First-principles data

r2SCAN on HSE06 geometries predicts that the fluorine-hydrogen pair (F_{O}–H_{i}) in o-HfO2 in Pca2_1 (charge -1, spin 1/2, on the O site with 3 Hf at a mean 2.10 Å, about C1 symmetry, nucleus: O with 3 Hf at 2.07 to 2.15 Å, 2.07 Å from the atom with the most spin) (remark: this charge is never the stable one; the electron may be partly the host's own) has a nuclear quadrupole coupling constant of ¹⁷O of 1.72 MHz and an atomic spin population (Voronoi partitioning) of 0.065 electrons.
optB88-vdW//rev-vdW-DF2 predicts that the reaction Hf(HN(CH3)2)(N(CH3)2)3(NH2)* → Hf(N(CH3)2)3(NH2)* + HN(CH3)2* on Hf/N-terminated HfN(100) (remark: the same calculation in rev-vdW-DF2 missed its lab check) has an Ea from the adsorbed reactant of 0.73 eV.
PBE0-D3(BJ)//ωB97X-D3(BJ) predicts that the gas-phase protolysis WH2Cp2 + HBr → WHCp2Br + H2 (remark: the same calculation in ωB97M-V missed its lab check on activation energies) has an enthalpy barrier at 298 K with respect to the free reactants on the singlet potential energy surface of 89.9 kJ/mol.
r2SCAN with HSE06 band edges predicts that a substitutional bromine impurity at the oxygen site (Br_{O}) in tetragonal TiBaO3 in P4mm (Wyckoff 1b site, 2-fold coordinated by Ti, mean neighbour distance 2.05 Å) (remark: the perfect host is probably unstable at 0 K; a further charge may be stable; this method missed its lab check) has a max. stable charge state q of 1 e and a lowest stable charge state of 0.00 e.
r2SCAN meta-GGA predicts that N on O's site in monoclinic ZrO2 in P21/c (on the O site with 4 Zr neighbours at a mean 2.21 Å, net spin 1 μB at charge 0 and 0 μB at charge -1, in a metastable form at charge 0) (remark: one charge is never the lowest (negative U); from an extrapolated curve; such values missed their lab check) has an E_rel (q = 0, from the q = -1 geometry) of 0.90 eV and a S (q = 0, from the q = -1 geometry) of 22.
rev-vdW-DF2 predicts that the band of the Si-N stretch of N bonded to two C and Si (mixed with the symmetric N-C stretch of CH3 bonded to N; one mode per cell) at the reacting site after the step SiMe3(NMe2) → SiMe3* + NMe2* on clean silicon (100) surface with p(2×2) dimer buckling (1.2 nm² surface cell) (remark: the product may have lower forms) has a harmonic frequency ω of 647 cm⁻¹.
r2SCAN on r2SCAN+rVV10 geometries gives an N atom (bonded to 2 C and Zr, and to W of the surface; one of 2 alike) of intact adsorbed ZrCp(NMe2)3 on bare (110)-oriented tungsten surface (adsorption density 0.88 nm⁻²) (remark: partly dissociated, with a bond stretched by over 18%) a net Bader charge of the nitrogen atom in the ground state of -1.29 e, a final-state partial charge on N from Bader analysis, including the charge of the core hole of -1.22 e and a change in adsorbate Bader electron population from the ground state to the core-hole state (overestimates electron transfer) of 0.65.
r2SCAN+rVV10 gives the reaction Si-O + HCl → Si-Cl + H-O of one molecule with one Si-O bond in non-crystalline Al2SiO5 (one reaction site chosen for a low transition state: 1.57 Å bond, attacked Si 4-fold coordinated by O, leaving O linked to 1 Si and 1 Al at 134° from the bond) (remark: barely checked against measurements; a learned potential made the glass; probably about 0.2 eV too low, to judge by coupled cluster on molecules; the search is unsure in glasses with a metal; the attacked bond doesn't fully break; includes a lasting rearrangement of the glass) a transition-state energy relative to the gas-phase molecule and pristine glass of 0.87 eV.
HSE06 on r2SCAN geometries predicts that an O atom (bonded to 1 In and 2 Ga; 2.41 Å from the defect) at an O vacancy with two H 4.2 and 7.2 Å away (charge +2; as one H on metal and a hydroxyl; the missing O was bonded to 3 Ga; the metals nearest to the vacant site are Ga at 1.9 Å, Ga at 2.2 Å, Ga at 2.3 Å, Ga at 3.0 Å and Ga at 3.0 Å) in amorphous In-Ga oxide (In:Ga = 1:5) (remark: such values missed their lab check; a learned potential made the glass) has a ¹⁷O C_Q of 4.68 MHz.
transition-state theory with Eckart tunneling on PBE0-D3(BJ)//ωB97X-D3(BJ) predicts that the bimolecular gas-phase insertion step SiHCl + MoO2Br2 → MoO2(SiHBrCl)Br (remark: the same calculation in ωB97M-V missed its lab check on rates; in ωB97M-V at 300 °C it's limited by collisions, so only an upper bound; overstated, as the saddle lies below the reactants; may be far slower at low pressure) has a log10 k_HPL at 100 °C (k in cm³/molecule/s) of -9.5, a log10 k_HPL at 200 °C (k in cm³/molecule/s) of -9.5, a log10 k_HPL at 300 °C (k in cm³/molecule/s) of -9.4 and a log10 k_HPL at 400 °C (k in cm³/molecule/s) of -9.4.
PBEsol ΔSCF on r2SCAN+rVV10 geometries gives a surface Co atom (bonded to 9 Co, and to Si of the adsorbate; level with the adsorbate-free surface's top heavy atom; one of 3 alike) beside the adsorbed product of the step SiHMe3 → SiMe3* + H* on bare Co(0001) (coverage 1.19 per nm²) (remark: its lab check passed, but had no case like this; its calibration, in a metal, may not carry over; the product may have lower forms; about the mean of a spin-split line) a Co 2p3/2 binding energy (referenced to the Fermi level, calibrated to one measured line) of 778.22 eV.
r2SCAN+rVV10//rev-vdW-DF2 gives the reaction N2H4* → 2 NH2* on Ru(0001) precovered with 1.3 dmpd per nm² (1.59 nm² cell, dmpd: 2,4-dimethylpentadienyl) (remark: the same calculation in rev-vdW-DF2 missed its lab check on clean surfaces' barriers; the clean surface's cell may differ in width) an ETS(covered) − ETS(clean), both relative to the gas phase of 0.31 eV.
transition-state theory on RPBE//r2SCAN+rVV10 gives the reaction O-ZnMe* + H2O → O-Zn(OH)* + CH4 (co-reactant's ligand exchange; following O-H* + ZnMe2 → O-ZnMe* + CH4; the grafted Zn is bonded to one O and one OH of the surface) on hydroxylated rutile-phase SnO2(110) bearing 4.7 terminal and 4.7 bridging OH groups per nm² (1.29 nm² supercell) (remark: r2SCAN+rVV10 missed its lab check on barriers; sensitive to the slab's thickness) a decadic logarithm of the rate per available site in 1/s, from the gas phase over the barrier, at 1 Torr and 100 °C of -11.1, a decadic logarithm of the rate per available site in 1/s, from the gas phase over the barrier, at 1 Torr and 200 °C of -8.6, a decadic logarithm of the rate per available site in 1/s, from the gas phase over the barrier, at 1 Torr and 300 °C of -7.0, a decadic logarithm of the rate per available site in 1/s, from the gas phase over the barrier, at 1 Torr and 400 °C of -5.8, a log10 k_ads→TS (k in s⁻¹) at 100 °C of -2.2 and a log10 k_ads→TS (k in s⁻¹) at 200 °C of 0.8.
PBE0-D3(BJ)/SMD//B3LYP-D4 predicts that the aqueous cleavage of the Si-O bond of Si(OSiH3)F2-OSiH3 (a cluster model of SiO2) by OH⁻ (2 further explicit waters, etchant at 1 mol/L, associative path) (remark: this method missed its lab check) has an overall free-energy barrier ΔG‡ (25 °C, largest climb from the reactants or any earlier minimum) of 56.3 kJ/mol and a log₁₀(k_TST/s⁻¹) per bond (25 °C, [etchant] = 1 M) of 2.9.
ωB97M-V/SMD//B3LYP-D4 predicts that the first activated complex formed when an aqueous HF2⁻ ion breaks the gallium–oxygen bond of the Ga2O3 model compound Ga(OH)2(H2O)-OGa(OH)2(H2O) (3 further explicit waters, etchant at 1 mol/L, a path on which the metal first binds the new group; at this point: Ga-F forms) has a WBI(Ga–O_leaving) of 0.46, an IAO net charge q(Ga) of the central atom of 1.34 e, a q_IAO(leaving O) of -0.82 e and a Wiberg bond order of the Ga–F bond being formed of 0.15.
LAK on r2SCAN geometries predicts that an O atom (bonded to 1 In, 1 Ga and 2 Zn; 3.67 Å from the defect) at interstitial H (charge -1; as a hydroxyl; nearest metals Zn at 2.4 Å, Zn at 2.5 Å, Ga at 2.9 Å, Ga at 3.2 Å and In at 3.3 Å) in amorphous indium gallium zinc oxide with an atomic ratio of In:Ga:Zn = 3:1:2 (remark: such values missed their lab check; a learned potential made the glass; it may ionize in a larger cell; metals trap two of the electrons, and in HSE06 such forms are almost never as stable as charge +1; includes a lasting rearrangement of the glass; the sign means little, as η is near 1) has a ¹⁷O C_Q of 3.08 MHz.
HSE06 hybrid DFT gives interstitial H near the Si(001)/HfSiO4 interface (0.6 Å into the Si from interface 1, the upper (001) face of Si against HfSiO4, bonded to 1 O at charge +1, bonded to 2 Hf at charge -1, Fermi level at the VBM of Si, against H2 molecules) (remark: one site in one model; its depth differs with its charge; not checked against measurements) an E_form(q = +1) of -0.38 eV and an E_form(q = -1) of 1.91 eV.
HSE06 on r2SCAN geometries gives an O atom (bonded to 4 In; 2.76 Å from the defect) at an O vacancy (charge 0; the missing O was bonded to 4 In; nearest metals In at 1.7 Å, In at 1.9 Å, In at 2.3 Å, In at 2.4 Å and Ga at 3.5 Å) in amorphous InGaO_x (In/Ga = 2/1) (remark: such values missed their lab check; a learned potential made the glass; it may ionize in a larger cell; the sign means little, as η is near 1) a ¹⁷O C_Q of -3.37 MHz.
r2SCAN+rVV10//rev-vdW-DF2 predicts that the reaction Ir(EtCp)(cod)* → Ir(cyclo[CH2CH2CHCHCH2CHCHCH])(EtCp)* + H* on Ir(100) (cod: 1,5-cyclooctadiene) (remark: the same calculation in rev-vdW-DF2 missed its lab check) has an Ea from the adsorbed reactant of 0.46 eV and an apparent activation barrier, referenced to the gas-phase reactant of -1.77 eV.
B3LYP-D4/C-PCM predicts that the first transition state in the aqueous cleavage of the B-O bond of B(OH)2-OSi(OH)3 (a cluster model of borosilicate glass) by acid hydrolysis with H3O⁺ (2 further explicit waters, etchant at 1 mol/L, associative path; at this point: B-O forms) has a B–O_LG distance (LG: leaving group) of 1.407 Å, a magnitude of the imaginary frequency ν‡ of 193 cm⁻¹, a forming B–O bond distance of 1.887 Å and a forming bond–leaving group bond angle of 100 °.
HSE06 hybrid DFT gives Ge on La's site in hexagonal La2O3 in P-3m1 (net spin 1 μB at charge 0 and 0 μB at charge -1, in a metastable form at charge 0) (remark: one charge is never the lowest (negative U); such values missed their lab check) an E_rel (q = 0, from the q = -1 geometry) of 1.24 eV, a S (q = 0, from the q = -1 geometry) of 35, a ħΩ (charge 0, 0/-1 configuration coordinate) of 31 meV, an E_rel (q = -1, from the q = 0 geometry) of 1.33 eV, a S (q = -1, from the q = 0 geometry) of 38 and a ħΩ (charge -1, 0/-1 configuration coordinate) of 31 meV.
r2SCAN+rVV10 predicts that the etch step (*O)SiF3 + H(g) → *O• + SiHF3(g) (H• breaking the last Si-O back bond, from the Si side; once the site has reacted with 1 HF) on α-quartz SiO2(0001) surface with 9.7 F atoms/nm² (cell area 1.44 nm²) has a Si-H distance at the transition state (a bond that the reaction forms) of 1.51 Å, a silicon–oxygen separation in the transition state for the bond that breaks of 1.86 Å and a TS imag. freq. (lower limit) of 452 cm⁻¹.
LAK on r2SCAN geometries predicts that a Zn atom (bonded to 4 O; 3.92 Å from the defect) at an O vacancy (charge +2; the missing O was bonded to 1 In, 1 Ga and 2 Zn; nearest metals Zn at 2.2 Å, Zn at 2.4 Å, Ga at 2.5 Å, In at 2.6 Å and Ga at 3.5 Å) in amorphous InGaZnO4 (a-InGaZnO4) (remark: such values missed their lab check; a learned potential made the glass) has a C_Q(⁶⁷Zn) of -19.4 MHz.
r2SCAN meta-GGA predicts that near-interface C_O plus H in an a-Al2O3/a-InGaZn4O7 stack (6.6 Å deep in a-InGaZn4O7, measured from interface 1) (remark: one site in one model; a nearby site is lower; a lower state of another sort isn't counted; includes a wider rearrangement of the stack; an unsure charge correction; the passivant doesn't stay bonded at the defect; its depth differs with its charge; not checked against measurements) has a hydrogen binding energy with respect to interstitial H 6.9 Å into amorphous InGaZn4O7 (positive = bound), Fermi level at the valence-band maximum of amorphous InGaZn4O7 of -0.38 eV and a binding energy relative to interstitial H 6.9 Å into amorphous InGaZn4O7, bound positive, midgap Fermi level of amorphous InGaZn4O7 of -0.38 eV.